DFT results

## cubic cadmium sulfide (CdS) (F-43m), brittle cleavage parallel to the (111) crystallographic plane
r2SCAN results
remark: this method missed its lab check; may depend on the slab's thickness; leaves out plastic flow and lattice trapping
Griffith fracture toughness K_Ic (min. over crack front orientations): 0.259 MPa m^0.5
ideally brittle (Griffith) mode I toughness, maximised over crack front orientation: 0.267 MPa m^0.5

## cubic lithium fluoride (LiF) (Fm-3m), brittle cleavage parallel to the (210) crystallographic plane
r2SCAN results
remark: this method missed its lab check; leaves out plastic flow and lattice trapping
Griffith fracture toughness K_Ic (min. over crack front orientations): 0.428 MPa m^0.5
ideally brittle (Griffith) mode I toughness, maximised over crack front orientation: 0.441 MPa m^0.5